Simulation summary

| Crystal | Space group | Case | Theory | Result | measured |
|---|---|---|---|---|---|
| monoclinic BaCF | C2/m, no. 12 | +4.5% shear, axes [100] and [010] | DFT-HSE06 | mean distance to the nearest neighbour 2.188 Å; shortest distance from C to its first shell of neighbours 1.251 Å; longest distance from C to its first shell of neighbours 1.251 Å | - |
| 4H-CGe | - | - | DFT-PBEsol | mean electron mass 0.35 electron masses | - |
| Cu3Au-type Ni$_3$Pt | - | +1.5% axial strain in the [110] direction | PBEsol+DMFT | calculated band gap 0.00 eV | - |
| tetragonal Cd$_2$HgS$_2$Te | I$\bar{4}$m2, no. 119 | - | DFT-r2SCAN | mean electron mass 0.07 electron masses | - |
| monoclinic titanium tungsten platinum silicide TiWPt$_2$Si$_4$ | P2/m, no. 10 | - | DFT-PBEsol | volume 14.5 Å³ per atom | - |
| rhombohedral CS$_{14}$ | R$\bar{3}$m, no. 166 | at 8 GPa | RS-DDH | calculated band gap 3.12 eV | - |
| rhombohedral HNbSSe | R3m, no. 160 | -1.5% axial strain in the [11$\bar{2}$0] direction | AM05 | hole mass (harmonic mean over directions) 0.814 m_e | - |
| monoclinic ordered LuSc$_{1.5}$Ga$_{0.5}$N$_3$ | Pm, no. 6 | - | DFT-HSE06 | density 7.488 g/cm³; mean distance to the nearest neighbour 2.244 Å; lattice constant a 5.607 Å; lattice constant b 3.215 Å; lattice constant c 7.857 Å; β of the conventional cell 90.78 ° | - |
| YGe2 | P6/mmm | - | DFT-r2SCAN | lattice constant a 4.369 Å; lattice constant c 3.913 Å; density 6.011 g/cm³; mean distance to the nearest neighbour 2.746 Å; shortest distance from Y to another atom 3.192 Å | a = 3.935, c = 4.139 Å (AlB2 type) |
| ReW<sub>2</sub>S<sub>4</sub>Se<sub>2</sub> | Cm, #8 | at a pressure of 2 GPa | rev-vdW-DF2 | density of states within about 0.2 eV of the Fermi level 0.438 states/eV per atom | - |
| orthorhombic gallium zinc nitride Ga$_2$ZnN | Cmcm, no. 63 | - | DFT-r2SCAN | energy of formation 0.14 eV per atom | - |
| monoclinic C$_7$H$_3$F$_2$P | P2$_1$/m, no. 11 | - | rVV10 | energy of formation -0.21 eV per atom | - |